Calculations on a Ge atom (bonded to 2 Ge at 2.46 Å and 1 Si at 2.46 Å; 2.0 Å from the defect's centre; 6.5 Å into the Si0.5Ge0.5 from the interface) at a Ge vacancy (charge -1; spin moment 1 μB; 7.8 Å into the Si0.5Ge0.5 from the interface) in a stack of pseudomorphic Si0.5Ge0.5 on Si(001) with PBEsol ΔSCF on HSE06 geometries (remark: atoms' shifts narrowly missed their lab check; one small model of the interface; the mean of any spin-split line) yield a core-level Ge 2p binding-energy shift (relative to the same atom without the defect) of -0.69 eV.